DFT results

* o-hafnium oxide (space group #29), O vacancy next to a Hf vacancy, charge -3, spin 1/2, on the O site with 3 Hf at a mean 2.10 Å, about C1 symmetry, nucleus: O with 4 Hf at 2.12 to 2.24 Å, 2.24 Å from the atom with the most spin: DD-PBE0 on HSE06 geometries (remark: the electron may be partly the host's own) ¹⁷O A_iso -15.5 MHz, ¹⁷O dipolar hyperfine coupling T (A∥ = a_iso + 2T) -1.37 MHz, ¹⁷O quadrupolar coupling constant CQ -1.40 MHz, atomic spin population (Voronoi partitioning) 0.013 electrons